D019 Fe3Ga, -1.6% (10-10) biaxial strain / PBEsol+DMFT / theoretical Eg: 0.00 eV
magnesium dioxide [#71] / PBEsol / softest optical mode frequency at q = 0 (negative if unstable): 214.0 cm⁻¹